Simulation summary

Ba$_2$AgCu$_3$As$_4$ (space group P$\bar{4}$m2), neutral arsenic-on-copper antisite defect (5-fold site), 30-atom cell by PBEsol → DOS within ~0.4 eV of E$_F$ 0.333 states/eV per atom
WAl$_5$ (space group P6$_3$22), tungsten-site lutetium, 1 in 8 by r²SCAN → DOS within ~0.4 eV of E$_F$ 0.236 states/eV per atom
Hf$_5$CuSb$_3$ (space group P6$_3$/mcm), antimony-site silicon, 1 in 12 by BEEF-vdW → DOS within ~0.4 eV of E$_F$ 0.583 states/eV per atom
L12 Fe$_3$Pt by PBEsol → DOS within ~0.4 eV of E$_F$ 1.244 states/eV per atom, spin polarisation of the electronic states near the Fermi level -25.95 %, largest on-site spin moment 2.620 Bohr magnetons [experiment: ordered moment 2.7 μB (Cu3Au type, for Fe, 4.2 K, atomically ordered)]
Os$_2$B$_3$ (space group P6$_3$/mmc) by r²SCAN → DOS within ~0.4 eV of E$_F$ 0.167 states/eV per atom
FeIr$_3$ (space group Pm$\bar{3}$m) by HSE06 → DOS within ~0.4 eV of E$_F$ 0.657 states/eV per atom, spin polarisation of the electronic states near the Fermi level 12.01 %, largest on-site spin moment 3.621 Bohr magnetons
PdPtSn4 (space group P4/mmm) by HSE06 → DOS within ~0.4 eV of E$_F$ 0.261 states/eV per atom
TiAu$_2$Ga (space group P4/mmm) by r²SCAN → DOS within ~0.4 eV of E$_F$ 0.511 states/eV per atom, spin polarisation of the electronic states near the Fermi level 15.18 %, largest on-site spin moment 0.882 Bohr magnetons
fluorite-type NiSi$_2$ by PBEsol → DOS within ~0.4 eV of E$_F$ 0.324 states/eV per atom
Mg$_5$Pt$_6$Al (space group Immm), neutral platinum-on-magnesium antisite defect (site 2 of 3), 24-atom cell by r²SCAN → DOS within ~0.4 eV of E$_F$ 0.237 states/eV per atom
TiRu$_3$O$_8$ (space group P2/m) by HSE03 → DOS within ~0.4 eV of E$_F$ 0.270 states/eV per atom
Cu$_2$NiIn (space group Cmcm) by r²SCAN → DOS within ~0.4 eV of E$_F$ 0.417 states/eV per atom, mixing enthalpy with respect to P63/mmc Cu$_3$In and P63/mmc Ni$_3$In -15.21 meV/atom
Hf$_3$AuCu$_2$Zn$_3$ (space group P31m) by HSE06 → DOS within ~0.4 eV of E$_F$ 0.452 states/eV per atom
Ti$_2$CoNi$_2$Si$_4$ (space group P$\bar{3}$m1), neutral cobalt-on-titanium antisite defect, 36-atom cell by HSE06 → DOS within ~0.4 eV of E$_F$ 0.235 states/eV per atom, spin polarisation of the electronic states near the Fermi level 39.35 %, M$_{tot}$ per cell 1.052 Bohr magnetons, largest on-site spin moment 2.205 Bohr magnetons
Mg$_6$AuBi$_2$ (space group P$\bar{6}$2m), neutral gold-on-bismuth antisite defect, 27-atom cell by mBEEF → DOS within ~0.4 eV of E$_F$ 0.321 states/eV per atom
W$_{10}$GeSi$_5$ (space group C2), silicon-site copper (next to 2 Ge and 8 W), 1 in 10 by r²SCAN → DOS within ~0.4 eV of E$_F$ 0.487 states/eV per atom
In$_5$S$_8$ (space group I$\bar{4}$m2), indium-site germanium (4-fold site), 1 in 10 by PBEsol → DOS within ~0.4 eV of E$_F$ 0.569 states/eV per atom
K$_3$HfTa$_2$O$_9$ (space group P$\bar{3}$m1), tantalum-site ruthenium, 1 in 6 by optB88-vdW → DOS within ~0.4 eV of E$_F$ 0.302 states/eV per atom
PdZn7 (space group Fm-3m) by r²SCAN+rVV10 → DOS within ~0.4 eV of E$_F$ 0.227 states/eV per atom
CaNiCN (space group P4/nmm) by PBEsol+U → DOS within ~0.4 eV of E$_F$ 0.297 states/eV per atom
HfCoIn$_5$ (space group P4/mmm), neutral indium vacancy defect (11-fold site), 28-atom cell by r²SCAN-L → DOS within ~0.4 eV of E$_F$ 0.452 states/eV per atom
MgAu$_4$CuAl$_2$ (space group R$\bar{3}$m), neutral magnesium vacancy defect, 32-atom cell by r²SCAN → DOS within ~0.4 eV of E$_F$ 0.281 states/eV per atom
Nb$_6$Mo$_5$Ge (space group C2/m), molybdenum-site tantalum (site 3 of 3), 1 in 10 by r²SCAN → DOS within ~0.4 eV of E$_F$ 0.626 states/eV per atom
Ni$_9$InSb$_2$ (space group P4/mmm) by PBEsol → DOS within ~0.4 eV of E$_F$ 0.659 states/eV per atom
SrAg$_2$InGa (space group Imm2) by WC → DOS within ~0.4 eV of E$_F$ 0.451 states/eV per atom
Ba$_2$MgCu$_3$As$_4$ (space group P$\bar{4}$m2), neutral arsenic vacancy defect (site 3 of 3), 30-atom cell by HSE03 → DOS within ~0.4 eV of E$_F$ 0.111 states/eV per atom
Pt$_5$CuP (space group P4/mmm), neutral platinum vacancy defect (12-fold site), 28-atom cell by r²SCAN+SOC → DOS within ~0.4 eV of E$_F$ 0.628 states/eV per atom
Ga$_2$Al$_3$N$_4$P (space group R3m), nitrogen-site arsenic (site 3 of 4), 1 in 12 by r²SCAN+D4+SOC → DOS within ~0.4 eV of E$_F$ 0.054 states/eV per atom
hexagonal Fe$_3$Sn, iron-site indium, 1 in 18 by SCAN+rVV10 → DOS within ~0.4 eV of E$_F$ 0.553 states/eV per atom, spin polarisation of the electronic states near the Fermi level -37.65 %, M$_{tot}$ per cell 45.7 Bohr magnetons, largest on-site spin moment 2.780 Bohr magnetons
Zr6AuSn (space group Pm-3), Bi substituting for Sn, 1 in 4 by r²SCAN → DOS within ~0.4 eV of E$_F$ 0.793 states/eV per atom
Pd4Ag2Cu3 (space group C2/m), neutral Ag vacancy, 36-atom cell by HSE06 → DOS within ~0.4 eV of E$_F$ 0.308 states/eV per atom
Cr3Si-type V$_3$Ni by BLYP → DOS within ~0.4 eV of E$_F$ 1.337 states/eV per atom